Computed values

We ran r²SCAN+rVV10 on an O atom (in C3H7O; bonded to C, and to Hf of the surface; accepting an H bond from O) of reacted iPrOH (split into C3H7O (on Hf) and H (on O)) on bare monoclinic HfO2(001) (coverage 0.95 per nm²) (remark: the surface is metastable, as it has a lower form; other products may be lower) and found that its internuclear distance of the oxygen-carbon bond is 1.44 angstrom, its distance from adsorbate O to the bonded surface Hf atom is 1.96 angstrom, its H···A hydrogen-bond length (accepted from O) is 1.88 angstrom and its height h above the top non-H atom of the adsorbate-free slab is 0.7 angstrom.